Computed values

crystal, case, method, remark, result
reaction TiCpCl2* + AlH(CH3)2Cl* → Ti(CH3)CpCl2* + AlH(CH3)Cl* on Al-terminated Al3Ti(110), -, rev-vdW-DF2, a much lower path may exist, "Al-C bond length in the transition state (breaking bond) 2.72 Å; Ti–C distance in the transition state, forming bond 2.18 Å; ν_imag of the transition state (magnitude, slab frozen) 134 cm^-1; net Bader charge on the adsorbate in the activated complex -1.07 e; ZPE correction to the forward barrier 0.04 eV"
cleavage of the bond between Al and CH₃CH(CH₂)CH₃ in CpAl(CH₃CH(CH₂)CH₃)2* yielding CpAl(CH₃CH(CH₂)CH₃)* + CH₃CH(CH₂)CH₃* on the Al/Rh-terminated RhAl(110) slab, -, rev-vdW-DF2, -, "Al-C bond length in the transition state (breaking bond) 3.42 Å; ν_imag of the transition state (magnitude, slab frozen) 20 cm^-1; net Bader charge on the adsorbate in the activated complex -0.15 e; ZPE correction to the forward barrier 0.03 eV"
splitting of AlH(CH₃)Br* into AlHBr* + CH₃* on the mixed aluminum/scandium-terminated Al₃Sc(111) surface, -, rev-vdW-DF2, -, "Al-C bond length in the transition state (breaking bond) 2.65 Å; ν_imag of the transition state (magnitude, slab frozen) 173 cm^-1; net Bader charge on the adsorbate in the activated complex -1.16 e; ZPE correction to the forward barrier -0.01 eV"
cleavage of the bond between Al and CH₃CH(CH₂)CH₃ in CpAl(CH₃CH(CH₂)CH₃)2* yielding CpAl(CH₃CH(CH₂)CH₃)* + CH₃CH(CH₂)CH₃* on the Al/Co-terminated CoAl(110) slab, -, rev-vdW-DF2, -, "Al-C bond length in the transition state (breaking bond) 2.46 Å; ν_imag of the transition state (magnitude, slab frozen) 147 cm^-1; net Bader charge on the adsorbate in the activated complex -0.78 e; ZPE correction to the forward barrier 0.01 eV"
the reaction Al(C2H5)3* → Al(C2H5)2* + C2H5* on Al-terminated θ-CuAl2(001) precovered with 6.2 C2H5 per nm², 1.46 nm² cell, rev-vdW-DF2, "the surface itself rearranges; the layer rearranges into a higher form than its reference, and a lower one may exist", "Al-C bond length in the transition state (breaking bond) 2.84 Å; ν_imag of the transition state (magnitude, slab frozen) 88 cm^-1; net Bader charge on the adsorbate in the activated complex -0.29 e; ZPE correction to the forward barrier 0.09 eV"
reaction of adsorbed Al(CH₃)₂ClI with adsorbed TiI₃ to give adsorbed Ti(CH₃)I₃ and adsorbed Al(CH₃)ClI on Al-terminated γ-TiAl(110), -, rev-vdW-DF2, "the saddle is only one stage's, and another may be higher; the barrier may be too low, as DFT didn't follow the whole path; DFT didn't follow the whole path", "Al-C bond length in the transition state (breaking bond) 3.24 Å; C–Ti distance in the transition state, forming bond 2.46 Å; ν_imag of the transition state (magnitude, slab frozen) 23 cm^-1; net Bader charge on the adsorbate in the activated complex -1.56 e; ZPE correction to the forward barrier -0.01 eV"
Al(CH₃)₂Cl* dissociation into Al(CH₃)Cl* and CH₃* on Mo(111), -, rev-vdW-DF2, -, "Al-C bond length in the transition state (breaking bond) 2.57 Å; ν_imag of the transition state (magnitude, slab frozen) 48 cm^-1; net Bader charge on the adsorbate in the activated complex -0.46 e; ZPE correction to the forward barrier -0.03 eV"
reaction Al(EtCp)Cl* → AlCl* + (EtCp)* on Al/Ni-terminated NiAl(110), -, rev-vdW-DF2, the saddle has no imaginary mode on a rigid slab, Al-C bond length in the transition state (breaking bond) 2.96 Å; net Bader charge on the adsorbate in the activated complex 0.15 e; ZPE correction to the forward barrier -0.04 eV
reaction Al(CH3CH(CH2)CH3)2(CH3)* → Al(CH3CH(CH2)CH3)(CH3)* + CH3CH(CH2)CH3* on Al-terminated Al3Ta(110), -, rev-vdW-DF2, the saddle has no imaginary mode on a rigid slab; the path may not begin at the reactant's pose, Al-C bond length in the transition state (breaking bond) 2.26 Å; net Bader charge on the adsorbate in the activated complex -0.63 e; ZPE correction to the forward barrier 0.00 eV
*Al(CH₃)₂Cl₂ + *RuCl(CO)₃ → *Ru(CH₃)Cl(CO)₃ + *Al(CH₃)Cl₂ on Al-terminated RuAl(100), -, rev-vdW-DF2, -, "Al-C bond length in the transition state (breaking bond) 3.11 Å; C–Ru distance in the transition state, forming bond 2.60 Å; ν_imag of the transition state (magnitude, slab frozen) 356 cm^-1; net Bader charge on the adsorbate in the activated complex -2.29 e; ZPE correction to the forward barrier -0.02 eV"
reaction Al(EtCp)* → Al* + (EtCp)* on Al/Ir-terminated IrAl(110), -, rev-vdW-DF2, the saddle has no imaginary mode on a rigid slab, Al-C bond length in the transition state (breaking bond) 3.15 Å; net Bader charge on the adsorbate in the activated complex 0.82 e; ZPE correction to the forward barrier -0.09 eV
elementary step *Al(CH₃) + *H → *Al + *CH₄ over Ni(111), -, rev-vdW-DF2, -, "Al-C bond length in the transition state (breaking bond) 2.15 Å; C–H distance in the transition state, forming bond 1.50 Å; ν_imag of the transition state (magnitude, slab frozen) 1223 cm^-1; net Bader charge on the adsorbate in the activated complex 1.15 e; ZPE correction to the forward barrier -0.05 eV"